Calculated properties

Compound, Symmetry, System, Method, Result
yttrium oxyselenide, "P3̄m1, No. 164", "temperature: 300, mass of: Se, mass: 32.1", "Boltzmann equation in the hybrid HSE06, with Se's mass set to 32.1", "off-diagonal share of the phonon thermal conductivity at 300 K in an HSE06 BTE calculation with the mass of one atomic species changed 0.99 %; 4ph share of the total scattering rate of heat-carrying phonons at 300 K (HSE06 phonon BTE, mass substitution on one element) 3.2 %; MFP above which phonons carry half of the heat at 300 K (HSE06 Boltzmann transport, mass of one element altered) 48.5 nm; lattice thermal conductivity along the a axis at 300 K from the Boltzmann transport equation using HSE06, with the mass of one element altered 14.76 W/(m K); b-axis lattice thermal conductivity κ_lat at 300 K with mass substitution on one element (HSE06, phonon BTE) 14.76 W/(m K); c-axis κL at 300 K (HSE06, phonon BTE, one element's mass modified) 10.85 W/(m K)"
Zr2AgCd, P4mm, -, "phonons alone in r2SCAN, at 300 K", mean free path of conduction electrons at 300 K with the r2SCAN meta-GGA 8.7 nm
ordered Hg₀.₅Zn₀.₅Te₀.₇₅S₀.₂₅, "C2, No. 5", -, perturbation theory (r2SCAN), high-frequency dielectric constant ε∞ used in the AMSET calculation 9.7
LaBa₄O₅, "I4, No. 79", -, r²SCAN, "product λ⟨ω²⟩ of EPC constant and mean square phonon frequency 199 meV²; logarithmic moment ω_log of the Eliashberg spectral function at the r2SCAN level, after any spin-orbit correction 19.4 meV"
AlInS₃, "P6₁, No. 169", -, Boltzmann equation in the hybrid HSE06, "fractional contribution of the wave-like channel to κph at T = 300 K (BTE, HSE06 force constants) 5.56 %; max/min LTC anisotropy at 300 K (DFT-HSE06 + BTE) 1.29; HSE06-BTE phonon thermal conductivity at 300 K, minimised over all directions 3.50 W/(m K); mean relative phonon linewidth at 300 K (BTE, HSE06) 1.92 %; HSE06 lattice thermal conductivity κ_lat at 300 K, averaged over x, y and z 3.83 W/(m K)"
NbTi₂O₆(101̄2) surface, "P3̄1m, No. 162", -, r²SCAN, surface energy σ 0.90 J m-2
Al₃CuMn₂, "Cmmm, No. 65", -, "phonons alone in PBEsol, with the spins held in order, at 300 K", phonon-limited electron mean free path at 300 K 4.1 nm; ρph(300 K) 71.89 μΩ·cm
Y3AlN, Pm-3m, -, r²SCAN, "RMS Fermi velocity vF,rms 4.64 10⁵ m/s; a-axis plasma energy ħω_p 3.21 eV; b-axis plasma frequency 3.21 eV; c-axis plasma frequency 3.21 eV"